Computed values

Within PET-MAD-S 1.6 (machine-learned potential), Se substituting for P (next to 1 B) in GaB2P3 (P3m1) (1 in 12) is found to have a ΔE_sub of 0.34 eV.

ZnCd2Te3 (Cmc2_1) was studied in MACE-MPA-0 (machine-learned potential), where its E_f equals -0.49 eV/atom.